Calculated properties

Within HSE06 on r²SCAN geometries, the 36 Ga atoms in a-InGaO (In:Ga = 1:1) (defect-free, quenched sample 6) (remark: such values missed their lab check; a learned potential made the glass) is found to have a site-averaged absolute value of C_Q for ⁷¹Ga (all Ga sites) of 18.2 MHz, a site-averaged magnitude of the ⁷¹Ga NMR quadrupolar coupling C_Q (17 sites with 4 O in the first coordination shell) of 17.6 MHz and a site-averaged magnitude of the ⁷¹Ga NMR quadrupolar coupling C_Q (17 sites with 5 O in the first coordination shell) of 18.6 MHz.
Within HSE06 on r²SCAN geometries, the 24 Ga atoms in amorphous Ga-Zn oxide (Ga:Zn = 1:2) (defect-free, quenched sample 5) (remark: such values missed their lab check; a learned potential made the glass) is found to have a site-averaged absolute value of C_Q for ⁷¹Ga (all Ga sites) of 16.6 MHz, a site-averaged magnitude of the ⁷¹Ga NMR quadrupolar coupling C_Q (18 sites with 4 O in the first coordination shell) of 16.1 MHz and a site-averaged magnitude of the ⁷¹Ga NMR quadrupolar coupling C_Q (5 sites with 5 O in the first coordination shell) of 18.3 MHz.
The 14 Ga atoms in amorphous In-Ga-Zn oxide (In:Ga:Zn = 2:1:2) (defect-free, quenched sample 7) was studied in HSE06 on r²SCAN geometries (remark: such values missed their lab check; a learned potential made the glass), where its site-averaged absolute value of C_Q for ⁷¹Ga (all Ga sites) equals 16.8 MHz, its site-averaged magnitude of the ⁷¹Ga NMR quadrupolar coupling C_Q (7 sites with 4 O in the first coordination shell) equals 16.2 MHz and its site-averaged magnitude of the ⁷¹Ga NMR quadrupolar coupling C_Q (7 sites with 5 O in the first coordination shell) equals 17.3 MHz.
Within DFT-r2SCAN, the 48 Ga atoms in a-GaZnO (Ga:Zn = 2:1) (defect-free, quenched sample 8) (remark: such values missed their lab check; a learned potential made the glass) is found to have a site-averaged absolute value of C_Q for ⁷¹Ga (all Ga sites) of 15.1 MHz, a site-averaged magnitude of the ⁷¹Ga NMR quadrupolar coupling C_Q (38 sites with 4 O in the first coordination shell) of 15.8 MHz and a site-averaged magnitude of the ⁷¹Ga NMR quadrupolar coupling C_Q (10 sites with 5 O in the first coordination shell) of 12.4 MHz.
Within DFT-r2SCAN, the 6 Ga atoms in amorphous In-Ga-Zn oxide (In:Ga:Zn = 5:1:6) (defect-free, quenched sample 6) (remark: such values missed their lab check; a learned potential made the glass) is found to have a site-averaged absolute value of C_Q for ⁷¹Ga (all Ga sites) of 17.0 MHz and a site-averaged magnitude of the ⁷¹Ga NMR quadrupolar coupling C_Q (5 sites with 4 O in the first coordination shell) of 17.0 MHz.